DFT results

According to mBJ, In3PAs2 (I-4m2) has a direction-averaged hole mass m_h (harmonic mean) of 0.150 m_0.

At the r2SCAN meta-GGA level, Mg3S2Se (R3m) shows a mass density of 2.507 g cm⁻³, a ⟨d_NN⟩ of 2.470 Å, a lattice parameter along the a axis of 4.082 Å, a c-axis lattice parameter of 29.75 Å and a mean distance between the magnesium site and the 4 closest atoms of 2.494 Å.

According to r2SCAN+D3(BJ)-ATM, K3AuS2 (R-3c) has a conduction-band effective mass of 0.54 m_0.

According to r2SCAN meta-GGA, SrCa3Ge4 (Cm) (uniaxial [100] strain of -2%) has an average DOS within approximately ±0.2 eV of the Fermi level of 0.354 states/eV per atom, a total energy per atom referenced to zero strain of 2.843 meV atom⁻¹ and a uniaxial stress (tension positive) of -1.836 GPa.

At the DFT (PBEsol) level, Li3TaSe2Te2 (Cmm2) (uniaxial [010] strain of +0.75%) shows an ε(0) of 4.8.

According to r2SCAN+D3(BJ), SiAsS (P-1) (uniaxial [100] strain of +2.4%) has a computed electronic band gap of 1.38 eV.

According to DFT (PBEsol), Ti3HfIn2 (P4/mmm) has a bulk modulus B of 109 GPa.

At the MEAM (force field) level, L12 FePt3 (Pm-3m) (+3% strain along [110], no Poisson relaxation) (remark: not the ground state; without LO-TO splitting) shows a top zone-centre optical mode of 204 cm⁻¹.

According to r2SCAN meta-GGA, Ti4Pt4Sn3Si (Amm2) has a mass density of 9.869 g cm⁻³, a ⟨d_NN⟩ of 2.592 Å, a lattice parameter along the a axis of 4.310 Å, a lattice parameter b of 8.656 Å, a c-axis lattice parameter of 12.23 Å and a mean distance between the tin site and the 4 closest atoms of 2.680 Å.

At the HSE06 hybrid DFT level, LaZn2Ge2 (P-3m1) shows a computed electronic band gap of 0.00 eV.

At the GW (G0W0 from r2SCAN) level, YSc2Cu3O6 (C2/m) shows a computed electronic band gap of 3.47 eV.

At the PBEsol on HSE06 bands + SOC level, SnSi3 (R3m) (-1.6% (0001) biaxial strain) (remark: doubtful: the k-mesh, or the interpolation on it, may be too coarse) shows a direction-averaged hole drift mobility at 300 K of 3115 cm²/Vs, a ⟨μ_h⟩ in the strained plane (300 K) of 4262 cm²/Vs and a μ_p normal to the strained plane at 300 K of 819.6 cm²/Vs.

At the BEEF-vdW level, Nb2MoZn (P4/mmm) (uniaxial [110] strain of -1.5%) shows a computed electronic band gap of 0.00 eV.

At the SCAN+rVV10 level, La5ScIn2N2 (I4/mmm) shows an E_form of -1.11 eV atom⁻¹.

According to SevenNet-0 (machine-learned potential), TiPtGe (P-6m2) has a G_H of 28.40 GPa, an aggregate Young's modulus Y (VRH) of 80.19 GPa, a C11 of 197.4 GPa, a C12 of 163.3 GPa, a C13 of 121.8 GPa and a C33 of 173.6 GPa.

At the MACE-MPA-0 (machine-learned potential) level, Ti3Zn2In (P4/mmm) (remark: without LO-TO splitting) shows a top zone-centre optical mode of 235 cm⁻¹.